crystal	space group	theory	remark	calculated band gap [eV]
RbAlS2	P42/m	LDA	-	2.92
RbAgF6	R-3m	HSE06	doubtful: two programs disagree under PBEsol	3.72